Calculated properties

Calculations on a (100)-oriented surface of Ba4Sr2Ca3 in C2/m (t_film = 9.4 Å) with r2SCAN+SOC (remark: doubtful: it includes the strain energy of another functional's geometry) yield a surface energy per unit area of 0.41 J m⁻².
With HISS, we obtain for a (010)-oriented surface of MgCoGa2 in P21/c (t_film = 10.7 Å) (remark: doubtful: it includes the strain energy of another functional's geometry) a surface energy per unit area of 1.65 J m⁻².